DFT results

Within r2SCAN+rVV10, I41md NbP(001) on F-43m GaAs(110) is found to have an interfacial dipole energy of -0.21 eV. Within r2SCAN+rVV10, P63mc InN(0001)A on Pnma Cd2GeAs4(100) is found to have an interfacial dipole energy of 0.03 eV. Within r2SCAN+rVV10, BiScO₃ (010) with a Pt₂Si (100) overlayer is found to have an interfacial dipole energy of 1.21 eV. TiCoSb (110) with a MgSiAs₂ (101) overlayer was studied in r2SCAN+rVV10, where its interfacial dipole energy equals 0.09 eV. SiO₂ (101) [I-42d] with a NbGe₂ (0001) overlayer was studied in r2SCAN+rVV10, where its interfacial dipole energy equals -1.85 eV. Within r2SCAN+rVV10, I-42d CuPN2(100) on Pnma MgB4(100) is found to have an interfacial dipole energy of 1.23 eV. CuRhO₂ (10-14) with a Pd₂B (110) overlayer was studied in r2SCAN+rVV10, where its interfacial dipole energy equals -1.53 eV. Fm-3m Al(111) on Fd-3m Si(111) was studied in r2SCAN+rVV10, where its interfacial dipole energy equals -0.43 eV. ZnGeP₂ (101) with a ZnSnP₂ (101) overlayer was studied in r2SCAN+rVV10, where its dipole at the interface equals -0.37 eV. Within r2SCAN+rVV10, Pb₂ZrTiO₆ (100) [perovskite (110)] with a RuB₂ (110) overlayer is found to have an interfacial dipole energy of 2.01 eV. Within r2SCAN+rVV10, I4/mmm In(110) on P3221 SiO2(01-11) is found to have an interfacial dipole energy of -0.31 eV. Bi₁₂GeO₂₀ (100) with a ZrN (100) overlayer was studied in r2SCAN+rVV10, where its interfacial dipole energy equals -0.35 eV. Cu₂CdSiSe₄ (010) with an IrSi (101) overlayer was studied in r2SCAN+rVV10, where its interfacial dipole energy equals 0.68 eV. MgO (100) with an YZn (110) overlayer was studied in r2SCAN+rVV10, where its interfacial dipole energy equals 1.95 eV. Within r2SCAN+rVV10, SnSe₂ (0001) with a Ti₂O₃ (0001) overlayer is found to have an interfacial dipole energy of -1.44 eV. trigonal SiO₂ (01-11) with a MoSi₂ (001) overlayer was studied in r2SCAN+rVV10, where its interfacial dipole energy equals -0.04 eV.